DFT results

We ran r2SCAN on a 2D slab of Bi4 S6 Sb2 Te3 (remark: doubtful: it includes the strain energy of another functional's geometry) and found that its E_mix (reference: Bi4Sb2Te9 and Bi4Sb2S9 sheets of the same type) is 36.89 meV/atom.